First-principles data

conversion of the SiH3OC(CH3)(CHC(CH3)(O)) adsorbate to acetylacetonate and SiH3 adspecies at the Si-terminated (111) face of NiSi2, acac: acetylacetonate; optB88-vdW//rev-vdW-DF2 (remark: not checked against measurements; a lower, chelated state may have been missed); ΔE_rxn (species adsorbed separately): 0.03 eV
bare Cu(100), ordered monolayer of the phosphonic acid C2H7O3P (R-PO(OH)2 → RPO3H* + ½ H2, R = ethyl); r2SCAN+rVV10 on rev-vdW-DF2 geometries (remark: this kind of calculation missed its lab check; at one density or more, a proton has passed between the heads, so the equation gives their average form); packing density with the lowest energy per molecule among 3.94, 4.51 and 5.26: 4.51 molecules/nm²